Calculated properties

Calculations on CsNaSnI6 (space group P312) with r2SCAN+rVV10 yield a heat of formation of -0.88 eV/atom.
With r2SCAN+rVV10, we obtain for Y₇IrSe₅ (space group Cmc2₁, orthorhombic) a heat of formation of -1.74 eV/atom.
With r2SCAN, we obtain for ScZrAl4 (space group F-43m) a heat of formation of -0.57 eV/atom.
With r2SCAN, we obtain for ScAg₅Zn₆ (space group Immm, orthorhombic) a heat of formation of -0.08 eV/atom.
With r2SCAN, we obtain for FeNi₄Al₅ (space group P4/mmm, tetragonal) a heat of formation of -0.58 eV/atom.
Calculations on Ti2Rh3Ir3 (space group Pm) with r2SCAN yield a heat of formation of -0.69 eV/atom.
With r2SCAN+U, we obtain for Cu₉Ti₂O₆(B₂O₅)₂(BO₃)₂ (space group P1̄, triclinic) a heat of formation of -1.90 eV/atom.
Calculations on ScPtGaGe (space group Amm2, orthorhombic) with r2SCAN yield a heat of formation of -0.84 eV/atom.
With r2SCAN, we obtain for Ba2Pd4In3Sb (space group P-4m2) a heat of formation of -0.72 eV/atom.
Calculations on YAgGa (space group C2/m, monoclinic) with r2SCAN yield a heat of formation of -0.54 eV/atom.
Calculations on BaCr₃(BO₃)₄ (space group R32, rhombohedral) with r2SCAN+U yield a heat of formation of -2.56 eV/atom.
Calculations on Ca8Rh3Pt2 (space group Cmmm) with r2SCAN yield a heat of formation of -0.51 eV/atom.
With r2SCAN+rVV10, we obtain for C₆H₁₁BrN₂O (space group P1̄, triclinic) a heat of formation of -0.31 eV/atom.
With r2SCAN, we obtain for CrCuAl (space group P4/nmm) a heat of formation of -0.14 eV/atom.
With r2SCAN+U, we obtain for K₃SrNp₂O₉ (space group P3m1, trigonal) a heat of formation of -2.67 eV/atom.
As measured, As (γ yellow) has a formation enthalpy of 3.53 kcal/mol (298 K). Calculations on gray As with r2SCAN+rVV10 yield a heat of formation of 0.00 eV/atom.